First-principles data

According to r2SCAN meta-GGA, Sb2TeO6 (Ccce) has an optical transition energy (median) of 5.905 eV. At the LAK level, cubic antiperovskite Ca3GeO (Pm-3m) (at 4 GPa) shows an optical transition energy (median) of 2.373 eV. According to G0W0+BSE, Ga5H9 (I4mm) (at 0.5 GPa) has an optical transition energy (median) of 6.077 eV. According to r2SCAN+rVV10, Zr2HfS2Se4 (P3m1) ((0001) biaxial strain, ε∥ = +1.5%, ε⊥ = 0) has an optical transition energy (median) of 3.882 eV, a ΔE vs. the undeformed cell of 5.022 meV per atom and an avg. in-plane stress (+ = tension) of 2.204 GPa.